According to r2SCAN+rVV10, the (110) face of AgHg₂AlTe₄ (silver mercury aluminum telluride) (I4̄2m, no. 121) (Te termination above 2 Hg, from the bulk band edges) has an ionization potential of 5.31 eV.
According to r2SCAN+rVV10, the (110) face of AgCd₂AlTe₄ (silver cadmium aluminum telluride) (I4̄2m, no. 121) (Te termination above 2 Cd, from the bulk band edges) has an ionization potential of 5.49 eV.
At the HSE06 hybrid DFT level, the (101̄1) face of V₂Fe₃Ge₂ (vanadium iron germanide) (R3m, no. 160) (a half layer of Ge termination above V, from the bulk band edges) shows an ionization potential of 4.62 eV.
At the HSE06 hybrid DFT level, the (001) face of wolframite-type NbInO₄ (O termination above O and InNb, from the bulk band edges) shows an ionization potential of 8.11 eV.
At the HSE06 hybrid DFT level, the (001) face of Ba₂MoO₅ (barium molybdenum oxide) (P1, no. 1) (O termination above Ba, O and Ba, from the bulk band edges) shows an ionization potential of 5.70 eV.
At the HSE06 hybrid DFT level, the (110) face of Mg₃Ta₂O₈ (magnesium tantalum oxide) (C2/c, no. 15) (2 O termination above Mg, from the bulk band edges) shows an ionization potential of 8.29 eV.
At the HSE06 hybrid DFT level, the (010) face of Mg₂TeSe (Cm, no. 8) (Mg₂TeSe termination above Mg₂TeSe, from the bulk band edges) shows an ionization potential of 6.28 eV.
According to HSE06 hybrid DFT, the (111) face of MnBa₂TeO₆ (Fm3̄m, no. 225) (a half layer of Mn termination above BaO₃, from the bulk band edges) has an ionization potential of 3.83 eV.